First-principles data

Mn1 O6 S1 Sr1 [P-1] by r2SCAN+U => cell volume per atom 12.7 A^3/atom
MgMn4Ir2Pt5 [P4/mmm] by r²SCAN => largest local moment 3.78 Bohr magnetons, magnetization 0.00 T, unsigned degree of spin polarisation at EF 0.00 %, energy change from FM to the most stable non-FM ordering -201.2 meV per magnetic atom